{"formula": "4H-SiC (000-1)–ZrZn interface", "xc": "r²SCAN with HSE06 band edges", "remark": "this method failed its lab check", "electron barrier height [eV]": 1.64, "hole barrier height [eV]": 1.50}
{"formula": "CdTe (110)–Ir interface", "xc": "r²SCAN", "specific interfacial energy [J m-2]": 1.54}